| Formula | Symmetry | Theory | Result |
|---|---|---|---|
| Ag₃In₂Sn₂ | C2/m, monoclinic | DFT-r2SCAN | elastic constant C44 12.4 GPa; elastic constant C55 12.9 GPa; elastic constant C66 13.6 GPa; elastic constant C15 -12.1 GPa; elastic constant C25 -1.2 GPa; elastic constant C35 -9.4 GPa |
| MgPd3O6 | Cmmm | DFT-r2SCAN | elastic constant C44 24.2 GPa; elastic constant C55 66.9 GPa; elastic constant C66 103 GPa |
| LiScO2 | I41/amd | DFT-r2SCAN | elastic constant C11 311 GPa; elastic constant C12 124 GPa; elastic constant C13 84.7 GPa; elastic constant C33 123 GPa; elastic constant C44 99.3 GPa; elastic constant C66 120 GPa |
| Ti₅Ru₄In | P4/mmm, tetragonal | DFT-r2SCAN | elastic constant C11 381 GPa; elastic constant C12 85.0 GPa; elastic constant C13 132 GPa; elastic constant C33 205 GPa; elastic constant C44 93.7 GPa; elastic constant C66 89.7 GPa |
| La₂B₅ | C2/c, monoclinic | DFT-r2SCAN | elastic constant C44 88.6 GPa; elastic constant C55 90.4 GPa; elastic constant C66 33.4 GPa; elastic constant C15 59.5 GPa; elastic constant C25 -5.0 GPa; elastic constant C35 -29.5 GPa |
| Li2PaWO6 | P-1 | DFT-r2SCAN | elastic constant C11 205 GPa; elastic constant C12 71.5 GPa; elastic constant C13 98.9 GPa; elastic constant C22 203 GPa; elastic constant C23 113 GPa; elastic constant C33 245 GPa |
| samsonite (Ag₄MnSb₂S₆) | - | DFT-r2SCAN | elastic constant C11 70.8 GPa; elastic constant C12 29.3 GPa; elastic constant C13 28.9 GPa; elastic constant C22 89.7 GPa; elastic constant C23 36.0 GPa; elastic constant C33 55.2 GPa |
| Sr₄InO₅ | I4, tetragonal | DFT-r2SCAN | elastic constant C16 4.5 GPa |
| ordered SrTe₀.₅Se₀.₂₅S₀.₂₅ | P2/m, monoclinic | r2SCAN+rVV10 | elastic constant C44 36.1 GPa; elastic constant C55 36.1 GPa; elastic constant C66 27.3 GPa; elastic constant C15 -10.5 GPa; elastic constant C25 10.5 GPa; elastic constant C35 0.0 GPa |
| SrCrIrP2 | I-4m2 | DFT-r2SCAN | elastic constant C11 193 GPa; elastic constant C12 60.4 GPa; elastic constant C13 60.0 GPa; elastic constant C33 97.4 GPa; elastic constant C44 29.4 GPa; elastic constant C66 78.3 GPa |
| CuAl₂Si₂O₇F₂ | Pnma, orthorhombic | DFT-r2SCAN | elastic constant C11 260 GPa; elastic constant C12 80.9 GPa; elastic constant C13 93.3 GPa; elastic constant C22 316 GPa; elastic constant C23 78.7 GPa; elastic constant C33 190 GPa |
| MnAl2Se3S | P1 | DFT-r2SCAN | elastic constant C45 0.0 GPa; elastic constant C46 0.1 GPa; elastic constant C56 0.6 GPa |
| IrP₃O₉ | P-1, triclinic | DFT-r2SCAN | elastic constant C11 71.8 GPa; elastic constant C12 10.5 GPa; elastic constant C13 22.8 GPa; elastic constant C22 47.9 GPa; elastic constant C23 4.5 GPa; elastic constant C33 62.8 GPa |
| Co₃Rh₂Ir₄ | C2/m, monoclinic | DFT-r2SCAN | elastic constant C11 518 GPa; elastic constant C12 140 GPa; elastic constant C13 173 GPa; elastic constant C22 553 GPa; elastic constant C23 184 GPa; elastic constant C33 467 GPa |
| Pr₃TaO₇ | Cmcm, orthorhombic | DFT-r2SCAN | elastic constant C11 275 GPa; elastic constant C12 97.0 GPa; elastic constant C13 123 GPa; elastic constant C22 189 GPa; elastic constant C23 51.0 GPa; elastic constant C33 277 GPa |
| LaRhGa₆ | P4/mmm, tetragonal | DFT-r2SCAN | elastic constant C11 154 GPa; elastic constant C12 52.8 GPa; elastic constant C13 70.0 GPa; elastic constant C33 148 GPa; elastic constant C44 38.4 GPa; elastic constant C66 37.7 GPa |